Calculated properties

With r²SCAN+D3(BJ), we obtain for a (11-20) slab of Y3PSe2 (P-3m1, #164) (8.0 Å thick film) a γ_surf of 1.4 J m-2.
With GGA-PBEsol, we obtain for a (0 0 1) slab of CaPtSi (P213, #198) (9.5 Å thick film) a γ_surf of 1.4 J m-2.
Calculations on a (1 1 1) slab of Sc6In2N (Fm-3m, #225) (5.1 Å thick film) with HSE06 hybrid DFT (remark: doubtful: it includes the strain energy of another functional's geometry) yield a γ_surf of 1.3 J m-2.
With OFR2, we obtain for a (0 0 1) slab of Zr2TiO6 (P42/mnm, #136) (14.1 Å thick film) (remark: doubtful: it includes the strain energy of another functional's geometry) a γ_surf of 2.0 J m-2.
With PET-OMat-S (machine-learned potential), we obtain for the (100) surface of PuCu2Si2 (I4/mmm) (5.9 Å film) (remark: not the ground state) a γ_surf of 1.5 J m-2.
Calculations on the (010) surface of BaAu2VSe4 (I222) (7.8 Å film) with r2SCAN meta-GGA yield a γ_surf of 0.1 J m-2.
Calculations on a (0 1 0) slab of ScIn2N3 (Immm, #71) (7.0 Å thick film) with DFT-LDA (remark: doubtful: it includes the strain energy of another functional's geometry) yield a γ_surf of 1.1 J m-2.
Calculations on a (10-10) slab of NiAuSn6 (R-3, #148) (9.2 Å thick film) with TM (remark: doubtful: it includes the strain energy of another functional's geometry) yield a γ_surf of 0.6 J m-2.